Calculated properties

[r²SCAN+rVV10] rearranged form of bare C54-TiSi2(001), after adsorbing 0.6 O per nm², reaction H2O(g) → O(surface) + H2(g), 1.57 nm² cell (remark: not checked against measurements; a rebuilt layer, which a real surface needn't reach): avg. reaction energy, zero to current coverage = -2.10 eV
[RPBE//r²SCAN+rVV10] ZrN (100) surface, bare before adsorption, with 9.5 × 10¹⁴ O atoms/cm² adsorbed, reaction H2O(g) → O(surface) + H2(g), 0.84 nm² cell (remark: not checked against measurements; a rebuilt layer, which a real surface needn't reach; the slab may be too thin): avg. reaction energy, zero to current coverage = -1.23 eV
[RPBE//r²SCAN+rVV10] diamond(111), with one H on each top C atom, after adsorbing 1.1 HF per nm², reaction HF(g) → HF(surface, split or whole), 0.88 nm² cell (remark: r2SCAN+rVV10 missed its lab check on metals; a rebuilt layer, which a real surface needn't reach; this coverage is unstable against its neighbours, or a lower structure was missed): avg. reaction energy, zero to current coverage = 2.97 eV
[HSE06//r²SCAN+rVV10] initially clean monoclinic WO3(001) with 3.7 O per nm² each replaced by 2 Cl, reaction O(surface) + 2 HCl(g) → 2 Cl(surface) + H2O(g), 1.08 nm² cell (remark: not checked against measurements): avg. reaction energy, zero to current coverage = -0.21 eV, average reaction energy from 2.8 per nm² to this coverage = -0.50 eV
[r²SCAN+rVV10] GaAs (110) surface, bare before adsorption, with 13.3 × 10¹⁴ F atoms/cm² adsorbed, reaction 1/2 F2(g) → F(surface), 1.35 nm² cell (remark: this method missed its lab check on metals; a rebuilt layer, which a real surface needn't reach): avg. reaction energy, zero to current coverage = -3.54 eV, average reaction energy from 11.8 per nm² to this coverage = -3.62 eV
[RPBE//r²SCAN+rVV10] F/Au(100) with 11.9 F atoms nm⁻² adsorbed on the originally clean surface, reaction F(g) → F(surface), 1.34 nm² cell (remark: r2SCAN+rVV10 missed its lab check; a rebuilt layer, which a real surface needn't reach): avg. reaction energy, zero to current coverage = -2.39 eV
[rev-vdW-DF2//r²SCAN+rVV10] N/Ir(100) with 6.8 N atoms nm⁻² adsorbed on the originally clean surface, reaction 1/2 N2(g) → N(surface), 1.18 nm² cell (remark: r2SCAN+rVV10 missed its lab check): avg. reaction energy, zero to current coverage = -0.19 eV, average reaction energy from 3.4 per nm² to this coverage = -0.11 eV
[r²SCAN+rVV10] initially bare 4H-SiC(11-20), after adsorbing 3.7 F per nm², reaction F(g) → F(surface), 1.07 nm² cell (remark: this method missed its lab check on metals): avg. reaction energy, zero to current coverage = -5.63 eV
[RPBE//r²SCAN+rVV10] surface obtained by adsorbing 10.1 HCl per nm² on the bare (111) face of bixbyite-structured In2O3, reaction HCl(g) → HCl(surface, split or whole), 1.78 nm² cell (remark: not checked against measurements; a rebuilt layer, which a real surface needn't reach): average reaction energy from 6.8 per nm² to this coverage = -0.35 eV
[rev-vdW-DF2//r²SCAN+rVV10] O/Pd(111) with 22.9 O atoms nm⁻² adsorbed on the originally clean surface, reaction 1/2 O2(g) → O(surface), 0.79 nm² cell (remark: r2SCAN+rVV10 missed its lab check; a rebuilt layer, which a real surface needn't reach; its electronic state is in doubt; r2SCAN+rVV10's magnetism here may be an artefact): avg. reaction energy, zero to current coverage = -0.79 eV, average reaction energy from 15.3 per nm² to this coverage = -0.70 eV
[RPBE//r²SCAN+rVV10] Cl-terminated Ge(111) (one Cl per top Ge atom) with 3.2 Cl per nm² additionally adsorbed, reaction HCl(g) → Cl(surface) + 1/2 H2(g), 1.25 nm² cell (remark: r2SCAN+rVV10 missed its lab check on metals; a rebuilt layer, which a real surface needn't reach): avg. reaction energy, zero to current coverage = 0.34 eV
[r²SCAN+rVV10] I/Rh(100) with 10.5 I atoms nm⁻² adsorbed on the originally clean surface, reaction HI(g) → I(surface) + 1/2 H2(g), 1.15 nm² cell (remark: this method missed its lab check; a rebuilt layer, which a real surface needn't reach; its electronic state is in doubt; r2SCAN+rVV10's magnetism here may be an artefact): avg. reaction energy, zero to current coverage = -1.76 eV
[r²SCAN+rVV10] surface obtained from bare a-Al2O3 by exchanging 5.4 O per nm² for 2 Br apiece, reaction O(surface) + 2 HBr(g) → 2 Br(surface) + H2O(g), 1.11 nm² cell (remark: not checked against measurements; a rebuilt layer, which a real surface needn't reach; one patch of a glass that a learned potential made; the slab may be too thin): avg. reaction energy, zero to current coverage = -0.71 eV, average reaction energy from 2.7 per nm² to this coverage = 0.04 eV